Simulation summary

rhombohedral ordered LaCsSe₀.₂₅S₀.₇₅Te (space group R3m) by r²SCAN+D4 -> hole effective mass mh* harmonically averaged over directions 0.654 m₀, mixing energy relative to LaCsSeTe and LaCsSTe in the R3m structure 1.181 meV per atom
triclinic AuK₂I₃Br₂ (space group P1̄) by HSE (remark: doubtful) -> hole effective mass mh* harmonically averaged over directions 0.159 m₀
monoclinic Bi₅SbS₉ (space group Cm) by r²SCAN+D4 -> hole effective mass mh* harmonically averaged over directions 0.831 m₀
rhombohedral ordered K₂.₅Li₀.₅Sb₀.₅As₀.₅ (space group R3m) by HSE (remark: doubtful) -> hole effective mass mh* harmonically averaged over directions 1.199 m₀
monoclinic In₄Bi₃LaO₁₂ (space group Pm) by r²SCAN (remark: doubtful) -> hole effective mass mh* harmonically averaged over directions 3.661 m₀
Mg3BeTe4 (space group P-43m) by r²SCAN -> hole effective mass mh* harmonically averaged over directions 0.456 m₀, highest Gamma-point phonon wavenumber of the calculated cell 393.8 1/cm, mixing energy relative to BeTe and MgTe in the F4̄3m structure 40.85 meV per atom
monoclinic Cd₃Pb₄Te₂SSe₄ (space group Cm) by r²SCAN -> hole effective mass mh* harmonically averaged over directions 0.438 m₀
tetragonal Zn₂PAt (space group I4̄2d) by r²SCAN -> hole effective mass mh* harmonically averaged over directions 0.268 m₀
trigonal PdLiKCl₆ (space group P312) by r²SCAN -> hole effective mass mh* harmonically averaged over directions 4.440 m₀
triclinic Al₃Ga₂InSb₄P₂ (space group P1) by r²SCAN -> hole effective mass mh* harmonically averaged over directions 0.224 m₀, mixing energy relative to InGa₂Al₃Sb₆ and InGa₂Al₃P₆ in the R3 structure 46.86 meV per atom
Ge5Si (space group C2/m) by GGA-PBEsol (remark: doubtful: the gap is so narrow that the bands may be inverted) -> hole effective mass mh* harmonically averaged over directions 0.053 m₀
monoclinic CdNaRbO₂ (space group C2/c) by SCAN+rVV10 -> hole effective mass mh* harmonically averaged over directions 1.361 m₀
CsK3Li2Sb2 (space group Pm) by PBEsol+D3 (remark: doubtful) -> hole effective mass mh* harmonically averaged over directions 1.885 m₀
monoclinic VMg₂I₆ (space group C2/m) by DFT-LDA (remark: doubtful) -> hole effective mass mh* harmonically averaged over directions 4.545 m₀
ordered GaSe₀.₅S₀.₅, two-dimensional structure by GLLB-SC (remark: doubtful) -> hole effective mass mh* harmonically averaged over directions 3.096 m₀
tetragonal V₂AgLi₃K₂O₈ (space group P4̄) by TASK (remark: doubtful) -> hole effective mass mh* harmonically averaged over directions 5.475 m₀
orthorhombic Ag₂SrGeS₄ (space group Pmn2₁) by r²SCAN -> hole effective mass mh* harmonically averaged over directions 0.874 m₀
tetragonal ordered Rb₂S₀.₅Se₀.₅ (space group P4/mmm) by DFT-LDA (remark: doubtful) -> hole effective mass mh* harmonically averaged over directions 2.616 m₀
tetragonal InFrO₂ (space group I4̄2d) by vdW-DF-cx -> hole effective mass mh* harmonically averaged over directions 3.317 m₀
monoclinic CdCu₂SiSSe₃ (space group Cm) by HLE16 (remark: doubtful) -> hole effective mass mh* harmonically averaged over directions 0.613 m₀
monoclinic CoFCl (space group P2₁/m) by mTASK (remark: doubtful) -> hole effective mass mh* harmonically averaged over directions 7.938 m₀
monoclinic Sr₂P₂O₇ (space group C2/m) by HSE12s (remark: doubtful) -> hole effective mass mh* harmonically averaged over directions 2.738 m₀
tetragonal NaS (space group I4/mmm) by r²SCAN (remark: doubtful) -> hole effective mass mh* harmonically averaged over directions 1.098 m₀
rhombohedral AgK₂Rb₃Sb₂ (space group R3̄m) by r²SCAN (remark: doubtful) -> hole effective mass mh* harmonically averaged over directions 1.052 m₀